- (CH₃)₃CN adsorbed on the W (110) facet: optB88-vdW//rev-vdW-DF2 (remark: the same calculation in rev-vdW-DF2 missed its lab check) formation energy (against CH4(g), NH3(g) and H2(g)) 0.48 eV
- hydrogen interstitial near the heterointerface of an amorphous HfO₂ film on amorphous InGaZnO₄, 1.8 Å into the amorphous HfO2 from interface 1, bonded to 1 O at charge +1, bonded to 1 In + 1 Zn at charge -1, Fermi level at the VBM of amorphous InGaZnO4, against H2 molecules: HISS (remark: one site in one model; its depth differs with its charge; not checked against measurements) formation energy (charge -1) 5.07 eV
- star-C4 adsorbed on Mo(321), star-C4: three bare carbon atoms around a fourth: r²SCAN+rVV10//rev-vdW-DF2 (remark: the same calculation in rev-vdW-DF2 missed its lab check) formation energy (against CH4(g) and H2(g)) 5.95 eV
- N on O's site in amorphous Ga-Zn oxide (Ga:Zn = 1:5), at an O site originally bonded to Zn at 1.88 Å, Zn at 1.90 Å, Ga at 1.98 Å, Fermi level at the conduction band minimum, against ½N2 and ½O2: DD-PBE0 (remark: a learned potential made the glass; not checked against measurements, and a related check on crystals missed; one site in one model; includes a lasting rearrangement of the glass) formation energy (charge +1) 5.59 eV, formation energy (charge -1) 3.51 eV